Calculations on a surface Ir atom (bonded to 9 Ir, and to S of the adsorbate; 0.1 Å above the adsorbate-free surface's top heavy atom; one of 3 alike) beside reacted SF4 (split into F3S (on Ir) and F (on Ir)) on bare Ir(111) slab (adsorbed at an areal density of 0.98/nm²) with r²SCAN on r²SCAN+rVV10 geometries (remark: other products may be lower) yield a ground-state partial charge on Ir from Bader analysis of 0.00 e and a net Bader charge of the core-ionized iridium atom, core-hole charge included of -0.16 e.